compound & case & method & remark & ¹⁷O quadrupole coupling C_Q (eQV_zz/h) [MHz] \\
\hline
amorphous InGaZnO4 of low density (5.24 g/cm³) & O atom (bonded to 1 In, 1 Ga and 1 Zn; 3.16 Å from the defect) at interstitial H (charge -1; as H on metal; nearest metals Zn at 1.6 Å, Zn at 1.7 Å, Ga at 2.7 Å, Zn at 3.1 Å and In at 3.1 Å) & HSE06 on r2SCAN geometries & such values missed their lab check; a learned potential made the glass; usually not the lowest form at this charge & 3.78 \\